{"compound": "Mg₃SiO", "space_group": "#15", "method": "r2SCAN+rVV10", "net magnetic moment μ [Bohr magnetons per atom]": 0.00}
{"compound": "ZnBeSiO4", "space_group": "R3c", "method": "DFT-r2SCAN", "net magnetic moment μ [Bohr magnetons per atom]": 0.00}
{"compound": "YBiO₄", "space_group": "#141", "method": "DFT-r2SCAN", "net magnetic moment μ [Bohr magnetons per atom]": 0.00}
{"compound": "ScAl₄P₅", "space_group": "#36", "method": "DFT-r2SCAN", "net magnetic moment μ [Bohr magnetons per atom]": 0.00}
{"compound": "Ti2Pd4Zn", "space_group": "I4/mmm", "method": "DFT-r2SCAN", "net magnetic moment μ [Bohr magnetons per atom]": 0.00}
{"compound": "PrPtGa2", "space_group": "Cmcm", "method": "DFT-r2SCAN", "remark": "4f moments left out", "net magnetic moment μ [Bohr magnetons per atom]": 0.00}
{"compound": "AgAuPbSn₄Bi", "space_group": "#82", "method": "DFT-PBEsol", "net magnetic moment μ [Bohr magnetons per atom]": 0.00}
{"compound": "Hf₅SnSb₃", "space_group": "#193", "method": "DFT-r2SCAN", "net magnetic moment μ [Bohr magnetons per atom]": 0.00}
{"compound": "TlAg₁₆Al₇B₈Se₃₂", "space_group": "#81", "method": "r2SCANh", "net magnetic moment μ [Bohr magnetons per atom]": 0.00}
{"compound": "Sm₂ErAu₃Sb₄", "space_group": "#122", "method": "DFT-r2SCAN", "remark": "4f moments left out", "net magnetic moment μ [Bohr magnetons per atom]": 0.00}
{"compound": "Ag₈In₈SbTe₇S₇At", "space_group": "#1", "method": "HSEsol", "net magnetic moment μ [Bohr magnetons per atom]": 0.00}
{"compound": "SmScSeS₂", "space_group": "#33", "method": "DFT-r2SCAN", "remark": "4f moments left out", "net magnetic moment μ [Bohr magnetons per atom]": 0.00}
{"compound": "PdPtIn₂", "space_group": "#225", "method": "DFT-r2SCAN", "net magnetic moment μ [Bohr magnetons per atom]": 0.00}
{"compound": "Pb₁₆Zr₃Ti₁₂TeO₄₈", "space_group": "#107", "method": "r2SCANh", "net magnetic moment μ [Bohr magnetons per atom]": 0.00}
{"compound": "CdSbP", "space_group": "#5", "method": "r2SCAN+rVV10", "net magnetic moment μ [Bohr magnetons per atom]": 0.00}
{"compound": "Sr₂CuAsTe", "space_group": "#194", "method": "r2SCAN+rVV10", "net magnetic moment μ [Bohr magnetons per atom]": 0.00}
{"compound": "ZnBeGe₂N₄", "space_group": "#82", "method": "r2SCAN+rVV10", "net magnetic moment μ [Bohr magnetons per atom]": 0.00}
{"compound": "CaAs", "space_group": "#189", "method": "r2SCANh", "net magnetic moment μ [Bohr magnetons per atom]": 0.00}
{"compound": "Nb3VO6(SO4)4", "space_group": "P1", "method": "r2SCAN+rVV10", "net magnetic moment μ [Bohr magnetons per atom]": 0.00}
{"compound": "MgNi₂(BO₃)₂", "space_group": "#58", "method": "r2SCAN+U", "net magnetic moment μ [Bohr magnetons per atom]": 0.00}
{"compound": "indium oxide chloride", "space_group": "#59", "method": "rev-vdW-DF2", "net magnetic moment μ [Bohr magnetons per atom]": 0.00}
{"compound": "MoTeSe", "space_group": "#12", "method": "rev-vdW-DF2", "net magnetic moment μ [Bohr magnetons per atom]": 0.00}
{"compound": "Ba6Pt5Te11", "space_group": "C2/m", "method": "DFT-r2SCAN", "net magnetic moment μ [Bohr magnetons per atom]": 0.00}
{"compound": "CsRbAg₂PdTe₃", "space_group": "#64", "method": "r2SCAN+rVV10", "net magnetic moment μ [Bohr magnetons per atom]": 0.00}
{"compound": "Mn₅Co₃B₃₂", "space_group": "#10", "method": "DFT-r2SCAN", "remark": "the magnetic order is undecided", "net magnetic moment μ [Bohr magnetons per atom]": 0.13}
{"compound": "Ba₂CdHfO₅", "space_group": "#25", "method": "DFT-r2SCAN", "net magnetic moment μ [Bohr magnetons per atom]": 0.00}
{"compound": "Li₂MgPd₂", "space_group": "#166", "method": "DFT-r2SCAN", "net magnetic moment μ [Bohr magnetons per atom]": 0.00}
{"compound": "AgZn₂AlSe₄", "space_group": "#121", "method": "DFT-r2SCAN", "net magnetic moment μ [Bohr magnetons per atom]": 0.00}
{"compound": "CdZn2Sn3N6", "space_group": "C222", "method": "r2SCAN+rVV10", "net magnetic moment μ [Bohr magnetons per atom]": 0.00}
{"compound": "HfSe₂S", "space_group": "#11", "method": "r2SCAN+rVV10", "net magnetic moment μ [Bohr magnetons per atom]": 0.00}
{"compound": "samarium(III) iodide", "space_group": "#63", "method": "r2SCAN+rVV10", "remark": "4f moments left out", "net magnetic moment μ [Bohr magnetons per atom]": 0.00}
{"compound": "TaW₃₀N₄₈", "space_group": "#162", "method": "DFT-r2SCAN", "net magnetic moment μ [Bohr magnetons per atom]": 0.02}